Simulation summary

Crystal; Case; Theory; Remark; Zn 2p3/2 core ionization energy (relative to the vacuum level of the surface with no adsorbate, calibrated using one experimental peak) [eV]
wurtzite ZnO(10-10) fluorinated to 11.9 F/nm²; "surface Zn atom (bonded to O and 2 F, and to Cl of the adsorbate; 1.3 Å below the adsorbate-free surface's top heavy atom) beside reacted SiCl4 (split into Cl3Si (on O) and Cl (on Zn)), coverage 0.75 per nm²"; HSE06 ΔSCF on r²SCAN+rVV10 geometries; "its lab check passed, but had no case like this; the surface is metastable, as it has a lower form; its calibration, in a metal, may not carry over; other products may be lower"; 1028.92